{"formula": "cubic ZrRb2Br6(111) surface", "sg": "Fm-3m", "case": "film 12.3 angstroms in thickness", "xc": "HISS", "electron affinity (EA) [eV]": 3.05}
{"formula": "monoclinic TiKPSe5(110) surface", "sg": "C2/m", "case": "film 13.5 angstroms in thickness", "xc": "TASK", "electron affinity (EA) [eV]": 4.38}
{"formula": "rhombohedral Zn2Cd2S3Se(11-20) surface", "sg": "R3m", "case": "film 8.0 angstroms in thickness", "xc": "LDA", "electron affinity (EA) [eV]": 4.10}
{"formula": "monoclinic CuRbTe3(001) surface", "sg": "C2/c", "case": "film 7.7 angstroms in thickness", "xc": "vdW-DF3-opt2", "electron affinity (EA) [eV]": 4.59}
{"formula": "In3Al2PSb4", "sg": "R3m", "case": "(11-20) surface, 6.6 Å film", "xc": "PBEsol+D3", "electron affinity (EA) [eV]": 4.48}
{"formula": "CuC4N2H4Cl2", "case": "neutral Cl vacancy defect in a sheet, 26 atoms per supercell", "xc": "WC", "remark": "doubtful", "electron affinity (EA) [eV]": 3.97}
{"formula": "orthorhombic VZnO3(100) surface", "sg": "Pnma", "case": "film 5.1 angstroms in thickness", "xc": "r2SCAN", "electron affinity (EA) [eV]": 4.10}
{"formula": "hexagonal AuRbTe(11-20) surface", "sg": "P63/mmc", "case": "film 7.0 angstroms in thickness", "xc": "PBEsol", "electron affinity (EA) [eV]": 2.88}
{"formula": "orthorhombic AlRbS2(110) surface", "sg": "Ama2", "case": "film 10.5 angstroms in thickness", "xc": "HSE12+SOC", "electron affinity (EA) [eV]": 2.40}
{"formula": "orthorhombic TlK2Cl3(001) surface", "sg": "Immm", "case": "film 20.0 angstroms in thickness", "xc": "r2SCAN", "electron affinity (EA) [eV]": 0.95}
{"formula": "GaIn7Se5S3", "case": "atomically thin sheet", "xc": "EV93", "remark": "doubtful", "electron affinity (EA) [eV]": 3.73}
{"formula": "hexagonal LaSeF (lanthanum fluoroselenide)", "sg": "P63/mmc", "case": "(11-20) face, film 8.4 angstroms in thickness", "xc": "HSE06", "electron affinity (EA) [eV]": 2.52}
{"formula": "gamma-manganese(IV) oxide(001) surface", "sg": "C2/m", "case": "film 15.0 angstroms in thickness", "xc": "r2SCAN", "remark": "not the ground state", "electron affinity (EA) [eV]": 7.02, "experimental value": "MnO2 (β, P42/mnm): electron affinity = 5.29 eV (pyrolytic, high vacuum after heat treatment)"}
{"formula": "gray As", "sg": "R-3m", "case": "sheet, 2 layers", "xc": "GAM", "electron affinity (EA) [eV]": 3.87}
{"formula": "rhombohedral TiZr3S8", "sg": "R-3m", "case": "atomically thin sheet, 3 ML", "xc": "r2SCAN+D3(BJ)", "electron affinity (EA) [eV]": 5.72}
{"formula": "Tl2O2ClBr", "sg": "Pmm2", "case": "sheet, 3 layers", "xc": "PBEsol+D3", "remark": "doubtful", "electron affinity (EA) [eV]": 6.96}